Task: estimate the harmonic transition-state theory on optB88-vdW//rev-vdW-DF2 result for the reaction cyclo[CH(O)CHCH2CH2CHCH]* + O* → cyclo[CH(O)CHCH2CHCHCH]* + OH* on Rh(211) (remark: the same calculation in rev-vdW-DF2 missed its lab check on barriers).
Answer: log10 of the forward rate constant in site⁻¹ s⁻¹ at 200 °C and unit coverages 3.4, log10 of the forward rate constant in site⁻¹ s⁻¹ at 300 °C and unit coverages 5.0, log10 of the forward rate constant in site⁻¹ s⁻¹ at 400 °C and unit coverages 6.2 and log₁₀(k_−1/s⁻¹), reverse step, per site with θ = 1 for each reacting adsorbate, T = 300 °C -0.7

Task: estimate the harmonic transition-state theory on rev-vdW-DF2 result for the reaction cyclo[CH(SiH3)CHCHCHCH]* → cyclo[CH(SiH2)CHCHCHCH]* + H* on Si-terminated C49-TiSi2(021) (axes a < c < b) (remark: this method missed its lab check on barriers).
Answer: log10 of the forward rate constant in s⁻¹ at 200 °C 9.4, log10 of the forward rate constant in s⁻¹ at 300 °C 10.2, log10 of the forward rate constant in s⁻¹ at 400 °C 10.8, log₁₀(k_−1/s⁻¹), reverse step, per site with θ = 1 for each reacting adsorbate, T = 300 °C 9.3 and log10 of the reactive sticking probability at 300 °C 0.0

Task: estimate the harmonic transition-state theory on r²SCAN+rVV10//rev-vdW-DF2 result for the reaction Al(CH3CH(CH2)CH3)3Cl* + CoCl* → Al(CH3CH(CH2)CH3)2Cl* + Co(CH3CH(CH2)CH3)Cl* on Al/Co-terminated CoAl(110) (remark: the same calculation in rev-vdW-DF2 missed its lab check on barriers; the energy of spin polarization is rev-vdW-DF2's; the program warned about an electronic state; may be too high, as its change with spin is borrowed; the slab's lower magnetic state isn't used; further bonds break past the saddle).
Answer: log10 of the forward rate constant in site⁻¹ s⁻¹ at 200 °C and unit coverages 2.7, log10 of the forward rate constant in site⁻¹ s⁻¹ at 300 °C and unit coverages 4.4, log10 of the forward rate constant in site⁻¹ s⁻¹ at 400 °C and unit coverages 5.7 and log₁₀(k_−1/s⁻¹), reverse step, per site with θ = 1 for each reacting adsorbate, T = 300 °C -3.5

Q: What does harmonic transition-state theory on optB88-vdW//rev-vdW-DF2 give for CH3CHCHC_ads → CH2CHCHC_ads + H_ads on silicon-terminated Mo3Si(110) (remark: the same calculation in rev-vdW-DF2 missed its lab check on barriers)?
A: The log10 of the forward rate constant in s⁻¹ at 200 °C is 1.0, the log10 of the forward rate constant in s⁻¹ at 300 °C is 3.0, the log10 of the forward rate constant in s⁻¹ at 400 °C is 4.5 and the log₁₀(k_−1/s⁻¹), reverse step, per site with θ = 1 for each reacting adsorbate, T = 300 °C is 7.4.

Task: estimate the harmonic transition-state theory on RPBE//rev-vdW-DF2 result for chlorine transfer from adsorbed Ta(NH3)Cl4 to the N-terminated ε-TaN(10-11) surface to form adsorbed Ta(NH3)Cl3 (remark: the saddle is mainly another motion than the bond's breaking).
Answer: log10 of the forward rate constant in s⁻¹ at 200 °C 10.7, log10 of the forward rate constant in s⁻¹ at 300 °C 11.1, log10 of the forward rate constant in s⁻¹ at 400 °C 11.4 and log₁₀(k_−1/s⁻¹), reverse step, per site with θ = 1 for each reacting adsorbate, T = 300 °C 2.7

Task: estimate the harmonic transition-state theory on rev-vdW-DF2 result for the surface step Al(CH3)3* + TaBr5* → Al(CH3)3Br* + TaBr4* on the aluminum-terminated (110) face of Al3Ta (remark: this method missed its lab check on barriers; close to its periodic image, so may depend on the cell's size; only an estimate, as no saddle converged; further bonds break past the saddle).
Answer: log10 of the forward rate constant in site⁻¹ s⁻¹ at 200 °C and unit coverages 6.0, log10 of the forward rate constant in site⁻¹ s⁻¹ at 300 °C and unit coverages 7.1, log10 of the forward rate constant in site⁻¹ s⁻¹ at 400 °C and unit coverages 7.8 and log₁₀(k_−1/s⁻¹), reverse step, per site with θ = 1 for each reacting adsorbate, T = 300 °C -0.8

Q: What does harmonic transition-state theory on rev-vdW-DF2 give for the reaction Ru(dmbd)(CO)3* → Ru(CO)3* + dmbd* on Ru(0001) precovered with 0.6 dmbd per nm² (1.59 nm² cell, dmbd: 2,3-dimethylbutadiene) (remark: this method missed its lab check on clean surfaces' barriers; a ligand is bound by another atom than usual; DFT didn't follow the whole path; may be too fast, as any rise to the separated fragments isn't counted)?
A: The log10 of the forward rate constant in s⁻¹ at 200 °C is -1.0, the log10 of the forward rate constant in s⁻¹ at 300 °C is 1.5 and the log10 of the forward rate constant in s⁻¹ at 400 °C is 3.3.

Q: What does harmonic transition-state theory on r²SCAN+rVV10//rev-vdW-DF2 give for the reaction Co(CO)* → Co* + CO* on Co/Si-terminated CoSi(100) precovered with 9.4 SiCl per nm² (1.17 nm² cell) (remark: the same calculation in rev-vdW-DF2 missed its lab check on clean surfaces' barriers; the layer rearranges into a higher form than its reference, and a lower one may exist; the barrier may be too high, as the path starts above the reactants' lowest state; the energy of spin polarization is rev-vdW-DF2's; the slab's lower magnetic state isn't used)?
A: The log10 of the forward rate constant in s⁻¹ at 200 °C is -0.9, the log10 of the forward rate constant in s⁻¹ at 300 °C is 1.9, the log10 of the forward rate constant in s⁻¹ at 400 °C is 3.9 and the log₁₀(k_−1/s⁻¹), reverse step, per site with θ = 1 for each reacting adsorbate, T = 300 °C is 2.6.